First-principles data

[r²SCAN] Sr6Ag3N in No. 14: N(E_F) = 0.47 per eV per atom
[r²SCAN] Ti9InGa2 in P4/mmm: N(E_F) = 0.84 per eV per atom
[r²SCAN] UPu5P6 in No. 12: N(E_F) = 0.56 per eV per atom
[r²SCAN+rVV10] CrTaS4 in No. 10: N(E_F) = 0.045 per eV per atom
[r²SCAN] Y5CuS4 in C2/m: N(E_F) = 0.43 per eV per atom
[r²SCAN] CrPt6Sn in No. 123: N(E_F) = 1.06 per eV per atom
[r²SCAN] Ag5GaSn in No. 15: N(E_F) = 0.27 per eV per atom
[r²SCAN+rVV10] SrSbAs in No. 8: N(E_F) = 0.16 per eV per atom
[r²SCAN] U2Pd2In in No. 127: N(E_F) = 0.97 per eV per atom
[r²SCAN] Y3Ni4B4N3 in No. 139: N(E_F) = 0.38 per eV per atom
[r²SCAN] Cr4ZnGeC2 in No. 187: N(E_F) = 0.44 per eV per atom
[r²SCAN+rVV10] La4SbNSe2 in Cmcm: N(E_F) = 0.56 per eV per atom
[r²SCAN] Ba3Ag2Zn4 in No. 12: N(E_F) = 0.63 per eV per atom
[r²SCAN] Y2Pt5Cu5 in No. 47: N(E_F) = 0.32 per eV per atom
[r²SCAN] Mn3Al4 in No. 12: N(E_F) = 0.53 per eV per atom
[r²SCAN] BaYPt2Zn2 in P-3m1: N(E_F) = 0.62 per eV per atom
[r²SCAN+rVV10] Rb8Rh3O8 in No. 12: N(E_F) = 0.60 per eV per atom
[r²SCAN] VCo2Ni in No. 123: N(E_F) = 0.37 per eV per atom
[r²SCAN] EuAuAl in No. 62: N(E_F) = 0.57 per eV per atom
[r²SCAN] Ti2RhAl in I4/mmm: N(E_F) = 0.50 per eV per atom
[r²SCAN] TaAlGe in Fdd2: N(E_F) = 0.28 per eV per atom
[r²SCAN] BaPt6Ga12 in R-3m: N(E_F) = 0.22 per eV per atom
[r²SCAN] Ca2AuZn2P3 in P63/mmc: N(E_F) = 0.064 per eV per atom
[r²SCAN] SrPtAs in No. 187: N(E_F) = 0.48 per eV per atom
[r²SCAN] Hf5CrRu4 in No. 51: N(E_F) = 0.27 per eV per atom
[r²SCAN] AgZn8Ga6 in No. 148: N(E_F) = 0.30 per eV per atom
[r²SCAN] orthorhombic BaNi2P4: N(E_F) = 0.27 per eV per atom
[r²SCAN] Y5Co5Ga in No. 63: N(E_F) = 0.61 per eV per atom
[r²SCAN] MgNiIrSn in No. 216: N(E_F) = 0.58 per eV per atom
[r²SCAN] Pd2PtAu9 in No. 123: N(E_F) = 0.33 per eV per atom
[r²SCAN] Au8Zn3Ga2 in Cmmm: N(E_F) = 0.28 per eV per atom
[r²SCAN] CoPt3Ge4 in No. 6: N(E_F) = 0.23 per eV per atom